Computed values

With transition-state theory on rev-vdW-DF2//r2SCAN+rVV10 (no better than guessing on published processes), we obtain for the initial uptake of MoCl5 after the inhibitor pyridine (100 Pa; a full layer wherever it stays) on bare TiN(100) surface versus an amorphous SiO2 surface with 4.1 OH per nm² (precursor pressure at the surface 10 Pa) (remark: this method missed its lab check on sticking probabilities; first steps on ideal surfaces, not a film's selectivity; one patch of a glass that a learned potential made; the slab has a lower form; this approach missed its lab check on selectivity; uptake on SiO2 may be too low; uptake on TiN(100) may be too high) a log₁₀ of the uptake-rate ratio of TiN(100) to SiO2 at 250 °C of 2.0 and a log₁₀ of the uptake-rate ratio of TiN(100) to SiO2 at 550 °C of 2.8.
Calculations on a Si dangling bond backed by three C near the nitrided SiO2/4H-SiC interface on the polar faces (0.7 Å into the 4H-SiC from interface 1, the Si face, (0001), of 4H-SiC against nitrided SiO2, total charge 0, reaction: Si• + HF → Si-F + H) with LC-ωPBE + transition-state theory with a kT/h prefactor (remark: one path at one site in one model; the products have a lower arrangement; not checked against measurements) yield a log10 kr (s⁻¹, ZPE-corrected, T = 125 °C) of -1.3 and a log10 kr (s⁻¹, ZPE-corrected, T = 400 °C) of 4.7.
With rev-vdW-DF2, we obtain for Ru(CH3C(O)CHC(CH2)O)(acac)(ads) → Ru(acac)(ads) + CH3C(O)CHC(CH2)O(ads) on Ru(10-15) (acac: acetylacetonate) (remark: this method missed its lab check) an Ea from the adsorbed reactant of 1.06 eV.
With r2SCAN on r2SCAN+rVV10 geometries, we obtain for a C atom (bonded to H and 2 C; one of 4 alike) of intact adsorbed MgCp2 on a-Si3N4 with 4.3 NH2 sites and 4.3 NH sites per nm² of surface (surface coverage 0.86 nm⁻²) (remark: one small patch, and a learned potential made the glass; the surface is metastable, as it has a lower form; partly dissociated, with a bond stretched by over 18%) a ground-state partial charge on C from Bader analysis of -0.20 e, an atoms-in-molecules (AIM) charge on C with the core vacancy present and its charge counted of -1.25 e, a change in adsorbate Bader electron population from the ground state to the core-hole state (overestimates electron transfer) of 0.11 and a range of initial-state C 1s core-level shifts among like atoms (max − min) of 0.08 eV.